First-principles data

[DFT (r2SCAN)] Ta3Al2C (space group P4132): energy of formation = -0.55 eV per atom
[WC] Zr2Rh2Ag (100) (space group P4/mbm), 11.2 Å film (remark: doubtful: it includes the strain energy of another functional's geometry): surface energy = 2.09 J/m²
[DFT (r2SCAN)] scandium aluminate perovskite, Cd(Sc), 1 in 8: net spin moment of the cell = 1 μB, largest spin moment on one atom = 0.156 μB
[HSE06+D3] CdI2-type calcium iodide, 2D sheet, 4 layers: calculated smallest direct gap = 5.337 eV